compound, space group, functional, result
NaCa₂Ga₄, "Immm, No. 71", DFT (PBEsol), mass density 3.947 g/cm3; average distance from each atom to its closest neighbor 2.787 Å; a-axis lattice constant 3.779 Å; unit-cell parameter b 4.409 Å; unit-cell parameter c 19.29 Å; average of the 12 shortest interatomic distances from the Na site 3.189 Å
NiPtF₆, "R3̄, No. 148", DFT (LDA), largest on-site spin moment 1.585 μB